Calculated properties

| Formula | Space group | Case | measured | Theory | Zero-frequency IPA refractive index n(0) | Zero-frequency birefringence at the independent-particle level |
|---|---|---|---|---|---|---|
| Ba2NH | R-3m | gap: HSE06, wavelength: 589, thickness: 500 | - | r2SCAN+rVV10 with independent particles and HSE06's gap, at long wavelengths | 2.40 | 0.000 |
| calcium scandate (CaSc<sub>2</sub>O<sub>4</sub>) | Cmcm | gap: HSE06, wavelength: 589, thickness: 500 | - | r2SCAN with independent particles and HSE06's gap, at long wavelengths | 1.97 | 0.039 |
| LiCaP | P4/nmm | gap: own, wavelength: 589, thickness: 500 | - | r2SCAN with independent particles and LAK's gap, at long wavelengths | 2.71 | 0.002 |
| K<sub>2</sub>Cu<sub>2</sub>TiSe<sub>4</sub> | P222 | gap: HSE06, wavelength: 589, thickness: 500 | - | r2SCAN with independent particles and HSE06's gap, at long wavelengths | 2.46 | 0.272 |
| thorium nitride fluoride (ThNF) | R-3m | gap: G0W0, wavelength: 589, thickness: 500 | - | r2SCAN with independent particles and G0W0's gap, at long wavelengths | 2.17 | 0.084 |
| EuB<sub>2</sub>O<sub>3</sub>F<sub>2</sub> | P31m | gap: HSE06, wavelength: 589, thickness: 500 | - | r2SCAN with independent particles and HSE06's gap, at long wavelengths | 1.66 | 0.008 |
| Cs<sub>3</sub>PO<sub>3</sub>S | P2<sub>1</sub>/m | gap: HSE06, wavelength: 589, thickness: 500 | - | r2SCAN with independent particles and HSE06's gap, at long wavelengths | 1.75 | 0.056 |
| LiSrSb | P63/mmc | gap: HSE06, wavelength: 589, thickness: 500 | - | r2SCAN with independent particles and HSE06's gap, at long wavelengths | 2.89 | 0.180 |
| europium(II) sulfate (EuSO<sub>4</sub>) | I4<sub>1</sub>/a | gap: HSE06, wavelength: 589, thickness: 500 | EuSO4 (BaSO4 type, Pnma): refractive index 1.67 (single crystal, at 589 nm, greatest principal value) | r2SCAN with independent particles and HSE06's gap, at long wavelengths | 1.73 | 0.006 |
| cubic K<sub>2</sub>LiAlF<sub>6</sub> | - | gap: HSE06, wavelength: 150, thickness: 500 | K2LiAlF6 (phase not stated): refractive index 1.391 (single crystal, at 589 nm, in the basal plane) | r2SCAN with independent particles and HSE06's gap, at long wavelengths | 1.42 | 0.000 |
| ZrIBr | P21/m | gap: HSE06, wavelength: 589, thickness: 500 | - | r2SCAN+rVV10 with independent particles and HSE06's gap, at long wavelengths | 3.29 | 1.746 |
| Hg<sub>2</sub>BrCl | I4mm | gap: HSE06, wavelength: 589, thickness: 500 | - | r2SCAN+rVV10 with independent particles and HSE06's gap, at long wavelengths | 2.31 | 0.578 |
| TlCrF<sub>3</sub> | I4/mcm | gap: HSE06, wavelength: 589, thickness: 500 | - | r2SCAN+U with independent particles and HSE06's gap, at long wavelengths | 1.86 | 0.067 |
| Lu<sub>2</sub>TiO<sub>5</sub> | C2/m | gap: HSE06, wavelength: 589, thickness: 500 | - | r2SCAN with independent particles and HSE06's gap, at long wavelengths | 2.07 | 0.040 |
| KNbSe2 | P63/mmc | gap: HSE06, wavelength: 589, thickness: 500 | - | r2SCAN+rVV10 with independent particles and HSE06's gap, at long wavelengths | 3.30 | 0.808 |
| Cs<sub>2</sub>Se<sub>2</sub> | Pbam | gap: HSE06, wavelength: 480, thickness: 500 | - | r2SCAN+rVV10 with independent particles and HSE06's gap, at long wavelengths | 2.07 | 0.231 |
| Au4BrCl3 | Pmm2 | gap: HSE06, wavelength: 589, thickness: 500 | - | r2SCAN+D4 with independent particles and HSE06's gap, at long wavelengths | 2.26 | 0.171 |
| chalcopyrite InGaP2 | I-42d | gap: HSE06, wavelength: 589, thickness: 500 | - | r2SCAN+rVV10 with independent particles and HSE06's gap, at long wavelengths | 3.01 | 0.021 |
| NaSb<sub>4</sub>F<sub>13</sub> | P1 | gap: HSE06, wavelength: 589, thickness: 500 | - | r2SCAN+D3 with independent particles and HSE06's gap, at long wavelengths | 1.65 | 0.067 |
| chalcopyrite-type zinc silicon phosphide | - | gap: HSE06, wavelength: 589, thickness: 500 | refractive index 3.06 (at 900 nm, in the basal plane, 300 K), size of the birefringence 0.0065 (at 2066 nm, 77 K) | r2SCAN with independent particles and HSE06's gap, at long wavelengths | 3.01 | 0.008 |
| BiSb<sub>3</sub>O<sub>8</sub> | C2 | gap: HSE06, wavelength: 589, thickness: 500 | - | r2SCAN+rVV10 with independent particles and HSE06's gap, at long wavelengths | 2.16 | 0.094 |